DFT results

hybrid DFT (HSE06) predicts that CrMnSr2O6 [P4/mmm] has a maximum absolute site-projected moment within Mn spheres of 2.64 μB and a maximum absolute site-projected moment within Cr spheres of 1.76 μB. hybrid DFT (HSE06) gives CoBiF6 [P-1] a maximum absolute site-projected moment within F spheres of 0.13 μB. hybrid DFT (HSE06) predicts that BaScCr2O8 [P-3m1] has a maximum absolute site-projected moment within Cr spheres of 0.77 μB. hybrid DFT (HSE06) predicts that InAg4F8 [R-3m] has a maximum absolute site-projected moment within Ag spheres of 0.23 μB and a maximum absolute site-projected moment within F spheres of 0.12 μB. hybrid DFT (HSE06) predicts that Ce2RbS6 [Immm] has a maximum absolute site-projected moment within Ce spheres of 0.98 μB. hybrid DFT (HSE06) gives MgCe3K3S8 [R-3m] a maximum absolute site-projected moment within Ce spheres of 0.98 μB. hybrid DFT (HSE06) gives Pt2CaBa3O9 [P-3m1] a maximum absolute site-projected moment within Pt spheres of 0.42 μB and a maximum absolute site-projected moment within O spheres of 0.16 μB. hybrid DFT (HSE06) predicts that Mn2AlO6 [P-31m] has a maximum absolute site-projected moment within Mn spheres of 2.69 μB and a maximum absolute site-projected moment within O spheres of 0.38 μB. hybrid DFT (HSE06) predicts that CdNaFr2F6 [Fm-3m] has a maximum absolute site-projected moment within Cd spheres of 0.20 μB and a maximum absolute site-projected moment within F spheres of 0.14 μB. hybrid DFT (HSE06) gives PdZn2Na3O6 [C2/m] a maximum absolute site-projected moment within O spheres of 0.28 μB. hybrid DFT (HSE06) predicts that CeSr2NaF8 [I-4m2] has a maximum absolute site-projected moment within Ce spheres of 0.95 μB. hybrid DFT (HSE06) gives PdSrSbO6 [P312] a maximum absolute site-projected moment within Pd spheres of 0.28 μB and a maximum absolute site-projected moment within O spheres of 0.26 μB.